Computed values

According to r²SCAN, Y2Rh3Pt (space group R-3m, No. 166) has a reflectance (450 nm) of 61 %, a reflectance (550 nm) of 60 %, a reflectance (633 nm) of 66 % and a reflectance (650 nm) of 66 %.
At the r²SCAN level, Y5GaSe4 (space group I4/m, No. 87) shows a nearest neighbours (Y–Ga) of 2.82 Å and a nearest neighbours (Y–Se) of 2.89 Å.
At the r2SCAN+U level, K2PaPuO6 (space group P4/mmm) shows an electrons per atom (filled shells, Pu 6d) of 1.5, a band centre from the valence band top (filled shells, Pu 6d) of -2.83 eV, an electrons per atom (filled shells, Pu 5f) of 4.6, a band centre from the valence band top (filled shells, Pu 5f) of -1.63 eV, an electrons per atom (filled shells, O 2p) of 4.7 and a band centre from the valence band top (filled shells, O 2p) of -1.99 eV.
At the r²SCAN level, Ca2Pt4Zn3Ga (space group P-4m2, No. 115) shows an interband ε2 (0.5 eV) of 60, an interband ε2 (0.75 eV) of 45, an interband ε2 (1 eV) of 43, an interband ε2 (1.25 eV) of 35, an interband ε2 (1.5 eV) of 27 and an interband ε2 (2 eV) of 17.
At the r²SCAN level, Ca2PdO4 (space group Pbam, No. 55) shows a mean Bader basin volume (Ca) of 11.5 Å³, a mean Bader basin volume (Pd) of 11.7 Å³ and a mean Bader basin volume (O) of 13.0 Å³.
At the r²SCAN level, K2Th(BO3)2 (space group R-3m, No. 166) shows an electron density of states mass of 0.55 m_e, an effective density of conduction states at 300 K of 1e+19 per cm³, a distance to the next conduction band of 0.45 eV, a hole mass of 2.7 m_e, a hole density of states mass of 3.4 m_e and an effective density of valence states at 300 K of 1.6e+20 per cm³.
According to r²SCAN, YNbCo4B4 (space group P4/mmm, No. 123) has a volume of 10.6 Å³ per atom.
According to r²SCAN, Ti2NiIr9 (space group P4/mmm, No. 123) has a states at the Fermi level of 0.89 per eV per atom.
At the r2SCAN+U level, Ho2Fe2O7 (space group Fd-3m, No. 227) shows a reflectance (450 nm) of 27 %, a reflectance (550 nm) of 16 %, a reflectance (633 nm) of 14 % and a reflectance (650 nm) of 14 %.
According to r2SCAN+U, CeI2Br (space group P21/m, No. 11) has an energy of formation of -1.89 eV per atom.
According to r²SCAN, La8MgCu2 (space group C2/m, No. 12) has a field gradient Vzz (Mg) of -0.45 ×10²¹ V/m², a field gradient's asymmetry (Mg) of 0.56, a quadrupole coupling size (Mg) of 2.15 MHz, a highest NQR line (Mg) of 0.611 MHz, a field gradient Vzz (Cu) of -3.45 ×10²¹ V/m² and a field gradient's asymmetry (Cu) of 0.49.
At the r²SCAN level, HfTa2Cr8Al (space group P3m1, No. 156) shows an electrons per atom (filled shells, Al 3p) of 2.4 and a band centre from the Fermi level (filled shells, Al 3p) of -3.19 eV.
At the r2SCAN+rVV10 level, HgAs (space group R-3m, No. 166) shows an electron mass (in the ab plane) of 0.14 m_e and an electron mass (along c) of 0.24 m_e.
At the r2SCAN with spin–orbit coupling level, BiScMoO6 (space group P-31c) shows a valence spin splitting of 0.00 meV, a valence spin splitting coefficient α of 0.00 eV Å, a conduction spin splitting of 0.00 meV and a conduction spin splitting coefficient α of 0.00 eV Å.
At the r²SCAN level, Ca2Rh3P3 (space group Pmmn, No. 59) shows an interband ε2 (0.5 eV) of 51, an interband ε2 (0.75 eV) of 32, an interband ε2 (1 eV) of 26, an interband ε2 (1.25 eV) of 23, an interband ε2 (1.5 eV) of 21 and an interband ε2 (2 eV) of 17.
At the r²SCAN level, Ca2Ir4SnGe3 (space group P-4m2, No. 115) shows a unscreened plasma energy of free electrons of 3.70 eV, a least unscreened plasma energy over polarisations of 2.19 eV, a lowest plasmon of 18.11 eV, a plasmonic quality −ε1/ε2 at 633 nm of 0.34, a sunlight absorbed by an opaque piece of 42 % and a daylight through a 10 nm film of 30 %.